Within CHGNet 0.3.0 (machine-learned potential), tetragonal Si2GeSn (P-4m2) (-1% biaxial strain parallel to (001)) is found to have an elastic strain energy of 0.712 meV/atom and an average in-plane stress (tensile positive) of -0.499 GPa.
rhombohedral KO3Br (R3m) (+1.2% biaxial strain parallel to (0001)) was studied in PBEsol, where its elastic strain energy equals 0.481 meV/atom and its average in-plane stress (tensile positive) equals 0.536 GPa.
Within GFN1-xTB (tight binding), trigonal GaAlP2 (P3m1) (+1% biaxial strain parallel to (0001)) is found to have an elastic strain energy of 2.111 meV/atom and an average in-plane stress (tensile positive) of 1.515 GPa.
δ-Al3Ni2 (uniaxially strained by +3% along [0001]) was studied in PBEsol (remark: doubtful), where its elastic strain energy equals 10.28 meV/atom.
Within BKS (force field), alpha-quartz SiO2 (P3121) (-2.4% biaxial strain parallel to (0001)) is found to have an elastic strain energy of 4.442 meV/atom and an average in-plane stress (tensile positive) of -2.421 GPa.
Within LDA, trigonal TiSi2C3 (P3m1) (+0.75% biaxial strain parallel to (0001)) is found to have an elastic strain energy of 1.849 meV/atom and an average in-plane stress (tensile positive) of 3.574 GPa.
Within PET-MAD-S 1.6 (machine-learned potential), zinc-blende GaSb (F-43m) (+1% biaxial strain in the (110) plane) is found to have an elastic strain energy of 1.870 meV/atom and an average in-plane stress (tensile positive) of 1.016 GPa.
Within PET-OMat-S (machine-learned potential), zinc-blende BP (F-43m) (-1.5% biaxial strain parallel to (001)) is found to have an elastic strain energy of 6.237 meV/atom and an average in-plane stress (tensile positive) of -5.736 GPa.
zinc-blende CdS ((110) in-plane biaxial strain of +2.25%, no out-of-plane cell relaxation) was studied in LDA, where its elastic strain energy equals 10.17 meV/atom and its average in-plane stress (tensile positive) equals 3.131 GPa.
w-BN (P63mc) (-1.2% biaxial strain parallel to (10-10)) was studied in PET-OMat-S (machine-learned potential), where its elastic strain energy equals 5.445 meV/atom and its average in-plane stress (tensile positive) equals -12.56 GPa.
tetragonal GeSi3 (P-4m2) ([110]–[001] shear strain: +3%) was studied in GFN1-xTB (tight binding), where its elastic strain energy equals 3.332 meV/atom and its σ_shear equals 1.578 GPa.
Within CHGNet 0.3.0 (machine-learned potential), rock-salt ScN (-3.6% biaxial strain parallel to (001)) is found to have an elastic strain energy of 26.83 meV/atom and an average in-plane stress (tensile positive) of -12.91 GPa.
Within PET-OMat-S (machine-learned potential), zinc-blende AlAs (F-43m) (-2.4% biaxial strain in the (110) plane, other dimensions held) is found to have an elastic strain energy of 14.45 meV/atom and an average in-plane stress (tensile positive) of -4.303 GPa.
CaO (uniaxially strained by +1.5% along [001]) was studied in PBEsol, where its elastic strain energy equals 1.784 meV/atom and its uniaxial normal stress (compression negative) equals 2.794 GPa.
tetragonal MgZnO2 (P4/mmm) (+1.6% biaxial strain parallel to (110)) was studied in WC, where its elastic strain energy equals 3.962 meV/atom and its average in-plane stress (tensile positive) equals 3.988 GPa.
Na2Te (Fm-3m) (-0.8% biaxial strain in the (001) plane) was studied in PET-OMat-S (machine-learned potential), where its elastic strain energy equals 0.409 meV/atom and its average in-plane stress (tensile positive) equals -0.260 GPa.
Within AM05, rutile SnO2 (+1% [001] uniaxial strain, lateral dimensions fixed) is found to have an elastic strain energy of 1.446 meV/atom and a uniaxial normal stress (compression negative) of 3.646 GPa.
Within PBE, B1 PbTe (+1.5% biaxial strain parallel to (001)) is found to have an elastic strain energy of 4.921 meV/atom and an average in-plane stress (tensile positive) of 1.499 GPa.
2H-Ag (uniaxially strained by +3% along [1-100]) was studied in EAM (force field), where its elastic strain energy equals 4.617 meV/atom and its uniaxial normal stress (compression negative) equals 2.848 GPa.
InN (-1.5% biaxial strain parallel to (0001)) was studied in PBE, where its elastic strain energy equals 5.961 meV/atom and its average in-plane stress (tensile positive) equals -3.792 GPa.
Within GFN1-xTB (tight binding), GaP (+1% biaxial strain parallel to (001)) is found to have an elastic strain energy of 1.467 meV/atom and an average in-plane stress (tensile positive) of 1.058 GPa.
Within PBEsol, cubic Mg2Si (Fm-3m) ((001) in-plane biaxial strain of -2.25%, no out-of-plane cell relaxation) is found to have an elastic strain energy of 10.06 meV/atom and an average in-plane stress (tensile positive) of -3.566 GPa.
Within CHGNet 0.3.0 (machine-learned potential), NaCl-type InTe (-2% biaxial strain parallel to (111)) is found to have an elastic strain energy of 0.248 meV/atom and an average in-plane stress (tensile positive) of -0.133 GPa.
Within PET-OMat-S (machine-learned potential), sinoite (Si2N2O) (uniaxially strained by +3% along [010]) is found to have an elastic strain energy of 7.327 meV/atom and a uniaxial normal stress (compression negative) of 6.548 GPa.
Within MACE-MPA-0 (machine-learned potential), Au5Sn (R32) (+0.8% uniaxial strain along [0001]) is found to have an elastic strain energy of 0.108 meV/atom and a uniaxial normal stress (compression negative) of 0.222 GPa.
TiN (+3.6% [001] uniaxial strain, lateral dimensions fixed) was studied in GFN1-xTB (tight binding), where its elastic strain energy equals 14.33 meV/atom and its uniaxial normal stress (compression negative) equals 11.44 GPa.
T2-MgAl2C2 ((11-20) in-plane biaxial strain of +1.6%, no out-of-plane cell relaxation) was studied in PBEsol, where its elastic strain energy equals 5.586 meV/atom and its average in-plane stress (tensile positive) equals 4.954 GPa.
CuAu-ordered GaAlAs2 (P-4m2) (-1.2% biaxial strain parallel to (110)) was studied in PBEsol, where its elastic strain energy equals 2.341 meV/atom and its average in-plane stress (tensile positive) equals -1.372 GPa.
3C-SiC (-1.2% biaxial strain parallel to (001)) was studied in PET-OMAD-S (machine-learned potential), where its elastic strain energy equals 3.868 meV/atom and its average in-plane stress (tensile positive) equals -5.069 GPa.
InP (uniaxially strained by +2% along [111]) was studied in Vashishta (force field), where its elastic strain energy equals 3.014 meV/atom and its uniaxial normal stress (compression negative) equals 1.936 GPa.
Within Tersoff (force field), trigonal SiGe (P-3m1) (uniaxially strained by +2.4% along [0001]) is found to have an elastic strain energy of 5.943 meV/atom and a uniaxial normal stress (compression negative) of 3.714 GPa.
Within GFN1-xTB (tight binding), tetragonal RuO2 (P42/mnm) (uniaxially strained by +0.5% along [001]) is found to have an elastic strain energy of 0.165 meV/atom and a uniaxial normal stress (compression negative) of 1.287 GPa.